Calculated properties

α-cristobalite SiO2(101) with a single-silanol density of 4.9 nm⁻², gain peak (mostly the O-H stretch of weakly hydrogen-bonded OH bonded to Si; the higher in wavenumber of 2 such) in the infrared difference spectrum (after less before, reacting groups only, field normal to the surface, 20 cm-1 line width) of the step O-MoOCl3* + H2O → O-MoOCl2(OH)* + HCl (earlier: MoOCl4 binds at O-H and loses Cl as HCl), A_cell = 1.6 nm² by r²SCAN+rVV10 (remark: not checked against measurements; the product may have lower forms) -> IR intensity gained per cell (single-line equivalent at equal height) 21 km/mol
Hf2Si2O5N2 with an amorphous structure, reaction Si-O + NH3 → Si-NH2 + H-O of one molecule with one Si-O bond, single bond site chosen for a low-lying transition state (Si–O, 1.59 Å), Si attacked with 3 O and 1 N bonded, O leaving with 1 Si and 1 Hf bonded at 132° to the bond by transition-state theory on r²SCAN+rVV10 (remark: not checked against measurements; a learned potential made the glass; other bonds change too; may be several orders of magnitude too high; the search is unsure in glasses with a metal; the highest of 3 saddles; includes the molecule's move from another atom, where it may react more easily; rough, as the saddle's unstable mode wasn't resolved; no tunnelling or back reaction) -> log10(k/s⁻¹) at 25 °C, with the molecule already next to the bond -19.3
hydroxylated monoclinic ZrO2(-111), with 4.5 bridging OH per nm², N atom (bonded to 2 C and Hf, and to Zr of the surface; one of 2 alike) of intact adsorbed HfCp(NMe2)3, coverage 0.75 per nm² by r²SCAN ΔSCF on r²SCAN+rVV10 geometries (remark: not checked against measurements; partly dissociated, with a bond stretched by over 18%; at best metastable, as a reacted form is lower; a bond of the surface opens) -> core-level shift of N 1s, referenced to N bonded to 2 C and Hf in isolated HfCp(NMe2)3, mean of 3 such atoms -0.37 eV, initial-state component of the N 1s core-level shift (CLS) with respect to N bonded to 2 C and Hf in the free HfCp(NMe2)3 molecule, averaged over the 3 such atoms 0.77 eV, final-state effect in the N 1s core-level binding energy shift with respect to N coordinated to 2 C and Hf in gas-phase (C5H5)Hf(NMe2)3, averaged over 3 such atoms -1.14 eV
BF3(ads) on Ir(100) by optB88-vdW//rev-vdW-DF2 (remark: the same calculation in rev-vdW-DF2 missed its lab check on binding energies) -> adsorption free energy in the harmonic approximation at 200 °C and 10 Pa 0.77 eV, adsorption free energy in the harmonic approximation at 300 °C and 10 Pa 0.97 eV, adsorption free energy in the harmonic approximation at 400 °C and 10 Pa 1.16 eV
reaction Ru(acac)2* → Ru(acac)* + acac* on Al-terminated RuAl(100) precovered with 7.4 Al per nm², 1.61 nm² cell, acac: acetylacetonate by optB88-vdW//rev-vdW-DF2 (remark: this method puts whole depositions too far uphill; the surface itself rearranges) -> energy change of the surface reaction, each species adsorbed on its own -0.98 eV
aluminum nitride (AlN), B_Al-Mg_Al associate, charge 0, Cs symmetry, local vibrational mode: the 3rd highest of 3, mostly of atoms other than the defect's B, in a phonon gap by DFT (r2SCAN) -> mode kinetic energy fraction on N at 1.55 Å from the defect B atom (higher value of 2 such neighbors) 0.20, fraction of the mode's kinetic energy on an N atom 1.55 Å from the defect's B (smaller fraction of 2 such atoms) 0.19, fraction of the mode's kinetic energy on one N atom 1.47 Å from the defect B atom 0.14, mode kinetic energy fraction on the defect B 0.03
pristine monoclinic HfO2(-111), C atom (bonded to 3 H and N; one of 2 alike) of intact adsorbed HNMe2, coverage 0.76 × 10¹⁴ cm⁻² by r²SCAN ΔSCF on r²SCAN+rVV10 geometries (remark: its lab check passed, but had no case like this) -> C 1s core-level binding energy (CLBE, from the surface's pre-adsorption vacuum level, aligned to one measured peak) 291.32 eV
wurtzite GaN (space group P63mc), K on Ga's site, charge 0, spin 1, about Cs symmetry, nucleus: K with 5 N at 2.35 to 3.05 Å, part of the defect, 2.35 Å from the atom with the most spin by hybrid DFT (HSE06) (remark: the isotropic part lacks core polarization) -> A_iso(³⁹K) 15.3 MHz, b for ³⁹K (A∥ = a + 2b) 2.81 MHz
Au at the coincidence interface of Cu(111) with Ta-terminated WC-type TaN(0001), one solute atom per 0.66 nm², matched at 4:3 surface cells, rotated by 30°, TaN strained by -0.6% and -0.6% by RPBE (remark: not checked against measurements; an idealized interface, with no sites tried inside the TaN) -> min E_seg vs. substitutional solute in bulk Cu (E_seg < 0: segregation favored) -0.10 eV
the reaction N2H4* → 2 NH2* on Mo(110) precovered with 1.8 CH2CHCHCH2 per nm², 1.12 nm² cell by RPBE//rev-vdW-DF2 (remark: the layer has a lower arrangement that the search missed) -> activation energy from the adsorbed reactant 0.21 eV, activation barrier for the back reaction starting from separately adsorbed products 3.09 eV, coverage-induced shift of the transition-state energy from its clean-surface value, both relative to the gas phase 0.39 eV
2H-tungsten diselenide, Mo_W-H_i associate, 2H polytype, at the measured lattice, charge +1, Cs symmetry, local vibrational mode: the highest of 3 found about its light atoms by DFT (r2SCAN) -> mode kinetic energy fraction on the defect H 1, angle of the mode eigenvector to the crystallographic c axis at the defect's hydrogen atom 90 deg
thulium-doped Hf0.5Zr0.5O2, antipolar orthorhombic phase (Pbca), 6.25% of cation sites doped, 1.56% of oxygen sites vacant as compensation, unstressed, disorder represented by a single Hf15Zr15Tm2O63 quasirandom cell by HSE06 on r²SCAN+rVV10 geometries (remark: not checked against measurements; 4f levels left out) -> HOMO energy relative to the polar Pca2_1 phase, anion-aligned -0.10 eV, CBM position referenced to the CBM of the polar Pca21 phase, using anion alignment 0.03 eV